Computed values

We ran r²SCAN+rVV10 on the reaction Hf* + 4 F* + 4 CH3OH(g) → Hf vacancy + Hf(OCH3)4(g) + 4 HF(g) at a top Hf atom (originally bonded to 5 F and 1 O) on a-HfO2 surface, F surface density 6.7 nm⁻² (surface unit cell of 1.19 nm²) (remark: this method missed its lab check on which materials etch; one patch of a glass that a learned potential made; the surface is metastable, as it has a lower form) and found that its overall reaction energy per removed atom is 6.20 eV.
When the gas-phase dissociative ionization e⁻ + nPr → CH3CH2CH + H⁺ + 2 e⁻ (parent molecule: propyl radical) is calculated with ωB97M-V//ωB97X-D3(BJ) (remark: not checked against measurements; a ground state's spin is unsure), the 0 K thermochemical threshold energy is 18.06 eV.
We ran optB88-vdW//rev-vdW-DF2 on the reaction SiO* → O* + Si* on Ru(0001) precovered with 15.7 Si per nm² (1.02 nm² cell) (remark: the same calculation in rev-vdW-DF2 missed its lab check on clean surfaces' barriers; the layer is metastable; a lower path, on which other bonds change too, may exist; no saddle was found on the path) and found that its maximum energy along the proposed reaction path, relative to the adsorbed reactant is 0.90 eV, its peak energy of the proposed pathway relative to the adsorbed products at infinite separation is 0.63 eV, its highest energy on the proposed pathway, relative to the vapour-phase reactant is -1.73 eV and its E_max(covered) − E_max(clean) along the proposed path, each referenced to the gas is 0.36 eV.
We ran detailed balance with unit sticking on rev-vdW-DF2 on Hacac on Pt(111) (Hacac: acetylacetone (enol)) (remark: this method missed its lab check on binding energies) and found that its log10 k_des (s⁻¹) at 200 °C is 6.7, its log10 k_des (s⁻¹) at 300 °C is 8.9 and its log10 k_des (s⁻¹) at 400 °C is 10.4.
When a free-standing (112) slab of tetragonal (P42/nmc) ZrO2 with 8 cation layers (indices referred to a 3.6 × 3.6 × 5.2 Å cell, 1 × (2 N substituting for 3 O) per 37 Å² surface cell on each side) is calculated with r²SCAN+rVV10 (remark: not checked against measurements; it may have no barrier to the lower form; only metastable; the k-mesh can miss a band edge), the IE (higher-E_vac face) is 5.44 eV, the IP (surface with the lower vacuum level) is 5.26 eV, the electron affinity referenced to the higher of the slab's two vacuum levels is 1.78 eV, the electron affinity of the surface with the lower vacuum level is 1.60 eV and the computed band gap (counting any surface states) is 3.66 eV.
We ran LAK on Hf4CuSi4 [C2/m] (r2SCAN structure, axes b < c < a) and found that its average Fermi velocity is 5.09 ×10⁵ m/s.
When the gas-phase ion-pair formation e⁻ + TiF4(NHMe2) → TiF4⁻ + HNMe2⁺ + e⁻ is calculated with PBE0-D3(BJ)//ωB97X-D3(BJ) (remark: not checked against measurements), the 0 K thermochemical threshold energy is 7.39 eV.
When Pt2CuIn [P4/mmm] is calculated with r²SCAN, the unit cell dimension a is 4.041 Å and the lattice constant c is 3.776 Å.